First-principles data

At the optB88-vdW level, Mg2ZnO3 (I4/mmm) (+1.6% (001) biaxial strain) shows an electron effective mass of 0.28 m0.
According to r²SCAN, Sr3MnTa2O9 (P-3m1) has a largest on-site spin moment of 4.480 μB.
According to GGA-PBE, PbSn3Ge4 (Amm2) has a calculated density of 5.780 g/cc, an average nearest-neighbor distance of 2.698 Å, an a-axis lattice constant of 4.427 Å, a cell length b of 8.843 Å, a c lattice constant of 12.53 Å and an average nearest-neighbor distance at the 4-coordinate Sn site of 2.699 Å.
At the PBE+U level, Gd4NiAs (P4/mcc) shows an average volume per atom of 25.9 Å³/atom.